Simulation summary

According to ωB97X-D3(BJ), the transition state of the gas-phase addition W((CH3)3CN)2(N(CH3)2)2 + H2 → WH((CH3)3CNH)((CH3)3CN)(N(CH3)2)2 (singlet reaction channel) has a H-H distance (breaking bond) of 1.07 Å, a H-H Mayer bond order (breaking bond) of 0.39, a W-H distance (forming bond) of 1.96 Å, a W-H Mayer bond order (forming bond) of 0.54, a H-N distance (forming bond) of 1.35 Å and a H-N Mayer bond order (forming bond) of 0.31.

At the ωB97X-D3(BJ) level, the gas-phase protolysis NiH(tmeda)Cl + H2 → NiH2(tmeda) + HCl (tmeda: tetramethylethylenediamine) shows a H-H distance (reacting bond in the second reactant) of 0.76 Å and a H-H Mayer bond order (reacting bond in the second reactant) of 1.00.